First-principles data

formula, symmetry, system, functional, remark, result
AlB2-type titanium diboride, "P6/mmm, no. 191", "neutral interstitial O atom (Oᵢ), 24-atom cell, Ti-rich growth conditions", vdW-DF-C09, doubtful: it includes the strain energy of another functional's geometry, formation energy 1.85 eV
LaYTa2O8, P2, "neutral O vacancy (site 2 of 4), 24-atom cell", DFT-PBEsol, -, largest shift of a host atom 0.244 Å
orthorhombic ordered Zr₀.₂₅Ti₀.₇₅Si₂, "C222, no. 21", "neutral Ti monovacancy (V_{Ti}) (10-fold site), supercell of 36 atoms", revPBE, -, density of states within about 0.4 eV of the Fermi level 0.405 states/eV per atom
monoclinic CrPSe₄, "C2/m, no. 12", "2D slab, 2-layer-thick film", rev-vdW-DF2, -, mean distance to the nearest neighbour 2.290 Å; height between the outermost atoms 10.19 Å; mean spacing of the layers 6.346 Å
orthorhombic Ni₄La₂SiGe₃, "Amm2, no. 38", -, DFT-PBE, -, energy of mixing from LaNi2Ge2 and LaNi2Si2 in the I4/mmm structure -2.222 meV/atom
hexagonal ZrCo₃B₂ (zirconium cobalt boride), "P6/mmm, no. 191", -, LAK, -, density of states within about 0.4 eV of the Fermi level 0.469 states/eV per atom
hexagonal La₂PtZnGe₂ (lanthanum platinum zinc germanide), "P-6m2, no. 187", -, DFT-PBEsol, -, density of states within about 0.4 eV of the Fermi level 0.642 states/eV per atom
rhombohedral ScInNP, "R3m, no. 160", "neutral P monovacancy (V_{P}), supercell of 28 atoms", DFT-PBEsol, -, mean outward shift of the defect site's first shell of neighbours -0.223 Å; largest shift of a host atom 0.405 Å